Computed values

Calculations on orthorhombic CaH2(001) on monoclinic TaON(11-1) with r²SCAN+rVV10 yield a work of interfacial separation of 1.62 J/m2, a shortest film–substrate distance of 1.90 Å and an interface dipole of -1.47 eV.